formula	symmetry	system	functional	remark	ballistic conductance per unit width at E − EF = -0.2 eV [G₀/nm]	ballistic conductance per unit width at E − EF = -0.1 eV [G₀/nm]	ballistic conductance per unit width at E − EF = +0.1 eV [G₀/nm]	ballistic conductance per unit width at E − EF = +0.2 eV [G₀/nm]
Rh	Fm3̄m	self-supporting film (orientation (111), thickness 0.44 nm), 2-layer slab at 300 K, current in the [12̄1] direction	RPBE on rescaled r²SCAN geometries	not checked against measurements; the relaxation wasn't fully converged	11.4	11.4	10.8	11.2